Simulation summary

1. interstitial F near the interface of amorphous HfO2 on amorphous InGa3Zn2O8, 5.4 Å into the amorphous InGa3Zn2O8 from interface 1, bonded to 1 Ga at charge +1, bonded to 2 Zn at charge -1: TASK (remark: one site in one model; one charge is only metastable; the glass itself may hold the carrier; the same calculation in HSE06 missed its lab check) E(0/-1) − E$_{V}$, with E$_{V}$ of amorphous InGa$_{3}$Zn$_{2}$O$_{8}$ -0.34 eV
2. monolayer MoS2, with one top S in 16 missing, reaction AlMe3 → AlMe2* + Me* (dissociative adsorption), cell cross-section 1.40 nm² parallel to the surface: rev-vdW-DF2//r2SCAN+rVV10 (remark: not checked against measurements; the path was followed in a higher electronic state) reaction energy ΔE, separated reactants → product 0.79 eV